Q: What does PET-OMat-S (machine-learned potential) give for K4NiPt (R-3m) (+2% strain along the [1-100] axis, no transverse cell relaxation)?
A: The energy difference ΔE with respect to the unstrained lattice is 0.744 meV atom⁻¹ and the σ_uniaxial (tensile > 0) is 0.307 GPa.